Calculated properties

Calculations on Sc2Ir3Zn (P-3m1) with DFT-HSE06 (remark: doubtful: it includes the strain energy of another functional's geometry) yield a formation energy from the elements of -0.9 eV atom⁻¹.
Experiment gives Ta3Si (P42/n) a formation enthalpy of -154 kJ/mol, or -0.399 eV/atom (298 K). Calculations on Ta3Si (I-4, #82) with r2SCAN+SOC (remark: doubtful: it includes the strain energy of another functional's geometry) yield a formation energy from the elements of -0.5 eV atom⁻¹.
With vdW-DF2, we obtain for Al3B3As4Sb2 (P3m1, #156) a formation energy from the elements of 0.1 eV atom⁻¹.
Calculations on CaAu5Ge2 (Immm, #71) with r2SCAN-L (remark: doubtful: it includes the strain energy of another functional's geometry) yield a formation energy from the elements of -0.2 eV atom⁻¹.
With vdW-DF2, we obtain for VAlO3 (P21/m, #11) (remark: not the ground state; doubtful: it includes the strain energy of another functional's geometry) a formation energy from the elements of -2.9 eV atom⁻¹.
With DFT-HSE06, we obtain for Na2MnBr2Cl2 (Pmm2, #25) a formation energy from the elements of -1.7 eV atom⁻¹.
With DFT-PBEsol, we obtain for Zr3Pt3Zn2Ga (Amm2, #38) a formation energy from the elements of -0.9 eV atom⁻¹.
Calculations on La3IrNi2Sn3 (P-62m, #189) with TM (remark: doubtful: it includes the strain energy of another functional's geometry) yield a formation energy from the elements of -0.7 eV atom⁻¹.
With SCAN, we obtain for a two-dimensional crystal of Tl2ReBr6 (C2/m, #12) (number of layers: 1) (remark: not the ground state; doubtful: it includes the strain energy of another functional's geometry) a formation energy from the elements of -0.7 eV atom⁻¹.
Calculations on Lu2ZrTiO7 (Imma) with OFR2 (remark: doubtful: it includes the strain energy of another functional's geometry) yield a formation energy from the elements of -3.5 eV atom⁻¹.
With DFT-r2SCAN, we obtain for Sn4S3Se3Te2 (Pm, #6) (remark: doubtful: it includes the strain energy of another functional's geometry) a formation energy from the elements of -0.3 eV atom⁻¹.
Calculations on SrGaAlSe4 (P4/nbm, #125) with DFT-r2SCAN yield a formation energy from the elements of -1.4 eV atom⁻¹.